Simulation summary

| compound | functional | work of separation (WoS) [J/m²] | smallest cross-interface atomic separation [Å] | interface dipole (ID) [eV] |
|---|---|---|---|---|
| MoO3 (100) (Pnma)/KCl (110) (Fm-3m) interface | r²SCAN+rVV10 | 0.190 | 2.69 | 0.564 |